DFT results

According to HSE12, the (110) surface of Bi2Ge2O7 in C2/m (17.0 Å film) has a calculated smallest valence-to-conduction band gap at the same k-point of 3.791 eV.

According to HSEsol, the (110) surface of MgSc2Zn in P4mm (6.6 Å film) has a calculated bandgap energy of 0.00 eV.

At the r²SCAN+D3(BJ)-ATM+SOC level, indium gallium aluminum antimonide (InGaAlSb3) in P2 shows a calculated max. energy gap near EF of 0.427 eV and a calculated HOMO-LUMO gap of 0.427 eV.

According to r2SCAN meta-GGA, the (10-10) surface of Al3AsSb2 in P63mc (7.3 Å film) has an ionization potential of 5.08 eV.

At the MS1 level, the (100) surface of LaRh2SbAs in P4/nmm (6.6 Å film) shows a calculated bandgap energy of 0.00 eV.

At the RS-DDH level, neutral antisite La on the Ac sublattice in cesium actinium lanthanum sulfide (Cs2AcLaS4) in P2/m (32-atom cell) shows a calculated max. energy gap near EF of 3.964 eV and a calculated HOMO-LUMO gap of 3.964 eV.

At the r²SCAN+rVV10 level, GaInB2As4 in P1 (remark: doubtful: it includes the strain energy of another functional's geometry) shows a ΔEf of -0.05 eV atom⁻¹.

According to DFT-LDA, a neutral vacancy on the S sublattice in Pb4SSe3 in Imm2 (32-atom cell) has a calculated HOMO-LUMO gap of 0.000 eV.

At the DFT (PBEsol) level, CdMg2S2Se in Cmc21 shows a ΔEf of -1.12 eV atom⁻¹.

According to SevenNet-0 (machine-learned potential), a neutral N interstitial in InGa6N7 in R3 (28-atom cell, from the pure elements) has a defect formation energy of 2.93 eV.

At the r2SCAN meta-GGA level, a Pd-for-Ta substitution (6-fold site) in AlTa4C3 MAX phase (12.5% Pd) shows a density of states N(E) averaged over approximately EF ± 0.4 eV of 0.268 states/eV per atom.

According to DFT (PBEsol), Ru2Ni intermetallic in Cmcm has a Debye temperature from elastic constants of 479.7 K.

At the r2SCAN meta-GGA level, Ta4Re2MoIr in Pmmm shows a Debye temperature from elastic constants of 360.8 K.

At the r²SCAN+D3(BJ) level, AgGaP2Se4S2 in C2 shows a median photon energy of the optical transitions of 5.049 eV and a mixing enthalpy with respect to C2 AgGaP2S6 and C2 AgGaP2Se6 of 2.806 meV per atom.

According to r2SCAN meta-GGA, the (11-20) surface of IrCo intermetallic in P-6m2 (6.6 Å film) has a magnetization M of 1.37 μB/atom.

At the DFT (PBEsol) level, the (001) surface of Fe2Co3Pt4 intermetallic in C2/m (22.5 Å film) shows a specific surface energy of 2.66 J/m2.